DFT results

Task: estimate the r2SCAN+rVV10 result for Zn0.67Mg0.33O (wurtzite, [V_O] = 2.08% of O sites, uncompensated) (stress-free, one quasi-random Zn32Mg16O47 cell, single domain) (remark: not checked against measurements).
Answer: elastic constant C11 201 GPa, elastic constant C12 116 GPa, elastic constant C13 104 GPa, elastic constant C33 191 GPa and elastic constant C44 43 GPa

Q: What does DFT-LDA give for wurtzite AlN with Hf on 6.25% of the cation sites and compensating vacancies on 2.08% of the cation sites ((0001) film at -3% biaxial strain, one quasi-random Al44Hf3N48 cell, single domain) (remark: not checked against measurements)?
A: The elastic constant C11 is 405 GPa, the elastic constant C12 is 183 GPa, the elastic constant C13 is 121 GPa, the elastic constant C33 is 401 GPa and the elastic constant C44 is 88 GPa.

Task: estimate the GGA-PBEsol result for ZnO (wurtzite, [V_O] = 4.17% of O sites, uncompensated) (stress-free, Zn48O46 cell, single domain) (remark: not checked against measurements).
Answer: elastic constant C11 194 GPa, elastic constant C12 114 GPa, elastic constant C13 97 GPa, elastic constant C33 198 GPa and elastic constant C44 37 GPa

Task: estimate the GGA-PBEsol result for La-doped polar orthorhombic Hf0.5Zr0.5O2 (Pca2₁) with La on 6.25% of cation sites and charge-compensating vacancies on 1.56% of O sites ((001) film at 0% biaxial strain, one quasi-random Hf15Zr15La2O63 cell, single domain, axis 1 the long one and 3 along the polarization as counted from fluorite) (remark: not checked against measurements).
Answer: elastic constant C11 343 GPa, elastic constant C22 352 GPa, elastic constant C33 353 GPa, elastic constant C23 122 GPa, elastic constant C13 111 GPa and elastic constant C12 137 GPa

Q: What does DFT-LDA give for wz-AlN:Zn,Zr with 16.7% Zn and 16.7% Zr as percentages of all cation sites ((0001) film at +2% biaxial strain, one quasi-random Al32Zn8Zr8N48 cell, single domain) (remark: not checked against measurements)?
A: The elastic constant C11 is 293 GPa, the elastic constant C12 is 133 GPa, the elastic constant C13 is 124 GPa, the elastic constant C33 is 213 GPa and the elastic constant C44 is 99 GPa.

Task: estimate the r2SCAN+rVV10 result for Sc-doped wurtzite GaN with Sc on 25% of cation sites, filling adjacent (0001) planes one after another (stress-free, Ga36Sc12N48 cell, single domain) (remark: not checked against measurements).
Answer: elastic constant C11 312 GPa, elastic constant C12 123 GPa, elastic constant C13 109 GPa, elastic constant C33 322 GPa and elastic constant C44 53 GPa

Task: estimate the r2SCAN+rVV10 result for polar Pca2₁ HfO2 with cation-site fractions of 12.5% Gd and 12.5% Nb (stress-free, one quasi-random Hf24Gd4Nb4O64 cell, single domain, axis 1 the long one and 3 along the polarization as counted from fluorite) (remark: not checked against measurements).
Answer: elastic constant C11 343 GPa, elastic constant C22 382 GPa, elastic constant C33 360 GPa, elastic constant C23 123 GPa, elastic constant C13 100 GPa and elastic constant C12 134 GPa

Q: What does GGA-PBEsol give for wurtzite AlN with B on 4.17% of the cation sites ((0001) film at -3% biaxial strain, one quasi-random Al46B2N48 cell, single domain) (remark: not checked against measurements)?
A: The elastic constant C11 is 443 GPa, the elastic constant C12 is 184 GPa, the elastic constant C13 is 114 GPa, the elastic constant C33 is 448 GPa and the elastic constant C44 is 100 GPa.

Task: estimate the r²SCAN result for polar Pca2₁ HfO2 with cation-site fractions of 6.25% Lu and 6.25% Nb (stress-free, one quasi-random Hf28Lu2Nb2O64 cell, single domain, axis 1 the long one and 3 along the polarization as counted from fluorite) (remark: not checked against measurements).
Answer: elastic constant C11 368 GPa, elastic constant C22 406 GPa, elastic constant C33 399 GPa, elastic constant C23 130 GPa, elastic constant C13 106 GPa and elastic constant C12 139 GPa

Q: What does r2SCAN+rVV10 give for polar orthorhombic (Pca21) HfO2 with Sm on 6.25% of the cation sites and compensating vacancies on 1.56% of the O sites (stress-free, one quasi-random Hf30Sm2O63 cell, single domain, axis 1 the long one and 3 along the polarization as counted from fluorite) (remark: not checked against measurements)?
A: The elastic constant C11 is 380 GPa, the elastic constant C22 is 389 GPa, the elastic constant C33 is 383 GPa, the elastic constant C23 is 127 GPa, the elastic constant C13 is 116 GPa and the elastic constant C12 is 149 GPa.

Task: estimate the GGA-PBEsol result for wurtzite Al0.75Sc0.25N alloyed with Si at 4.17% of the metal sites and C at 4.17% of the non-metal sites (stress-free, one quasi-random Al34Sc12Si2C2N46 cell, single domain) (remark: not checked against measurements).
Answer: elastic constant C11 314 GPa, elastic constant C12 148 GPa, elastic constant C13 127 GPa, elastic constant C33 217 GPa and elastic constant C44 101 GPa

Q: What does GGA-PBEsol give for wz-AlN:Ca,Zr with 16.7% Ca and 16.7% Zr as percentages of all cation sites ((0001) film at +3% biaxial strain, one quasi-random Al32Ca8Zr8N48 cell, single domain) (remark: not checked against measurements)?
A: The elastic constant C11 is 231 GPa, the elastic constant C12 is 112 GPa, the elastic constant C13 is 106 GPa, the elastic constant C33 is 148 GPa and the elastic constant C44 is 92 GPa.